| compound | space group | functional | total magnetic moment per atom [μB per atom] |
|---|---|---|---|
| sodium ditungstate (Na2W2O7) | Cmc2_1 | r2SCANh | 0.00 |